Calculated properties

WC run on WMo (Cmmm), at 6 GPa (remark: doubtful: it includes the strain energy of another functional's geometry) finished: H − H(CuPt-type) = -415.1 meV atom⁻¹